Calculated properties

At the HSE06 level, CaPt$_3$O$_6$ [Cmmm] shows a calculated band gap of 1.11 eV.
Measurements on Ga0.5In0.5P (alloy, F-43m) find a band gap of 1.85 eV (direct). According to HSE06, chalcopyrite InGaP2 [I-42d] has a calculated band gap of 1.96 eV.
At the r2SCAN level, Mn3FeAs4 [P-3m1] shows a calculated band gap of 0.00 eV.
At the HSE06 level, Pb$_2$FeOsO$_6$ [Imma] shows a calculated band gap of 0.00 eV.